Calculated properties

IrV2O6 (#162)
functional: r2SCAN+U
formation energy: -1.9 eV per atom